First-principles data

As₂K₄PdPt (space group C2/m) by r²SCAN+rVV10 → absolute local spin moment on Pt including SOC 0.19 μB, total spin magnetic moment with spin-orbit coupling 0.92 μB per formula unit
PuBr₃·6H₂O (space group P2/c) by r²SCAN+rVV10 → energy above hull (E_hull) 0.0 meV per atom, cohesive energy of the solid 3.68 eV/atom, ρ 3.62 g/cc, formation energy E_f calculated with spin–orbit coupling (SOC) -1.256 eV/atom; vs lab value: density = 3.47 g/cm³ (298 K, X-ray)
CmBr₂F (space group R3m) by r²SCAN+rVV10 → magnetic moment per Cm site 6.45 μB
AuIn₂La₅ (space group Pbam) by r²SCAN → colour parameter L* 81, CIELAB a* 0.00, b* (CIELAB color) 5, CIELAB chroma C* 5